Simulation summary

formula, symmetry, system, measured, theory, remark, conduction-band effective mass [mₑ]
lithium antimonide, "Fm-3m, #225", -0.8% (001) biaxial strain, -, DFT (r2SCAN), -, 0.36
MgO, Fm-3m, "+1.6% uniaxial strain along [001], other dimensions held", -, DFT (PBEsol), -, 0.34
B3 zinc oxide, -, external pressure of 5 GPa, "ZnO (hexagonal, P63mc) at ambient pressure: electron mass = 0.27 m_e (300 K)", GLLB-SC, -, 0.23
ordered Cd0.5Zn0.5S, "P-4m2, #115", -, -, MS2, -, 0.17
B2NP, "I-42d, #122", +1.5% (110) biaxial strain, -, GLLB-SC, doubtful, 0.36
AlBP2, "P3m1, #156", -, -, GLLB-SC, -, 0.30
wurtzite BP, P63mc, -, "BP (zincblende, F-43m): electron mass = 0.67 m_e (300 K)", DFT-LDA, -, 0.33
LiISe3, P63, -, -, DFT (PBEsol), -, 0.60
AlB2N3, I-4m2, -0.8% biaxial strain in the (001) plane, -, MS2, -, 0.43
α-lithium oxide, -, "(001) plane strained biaxially by +2%, remaining dimensions unchanged", -, mBJ, -, 0.79
zinc-blende boron antimonide, -, -, -, DFT (PBEsol), -, 0.34
half-Heusler LiMgAs, -, external pressure of 20 GPa, -, DFT (PBEsol), -, 0.27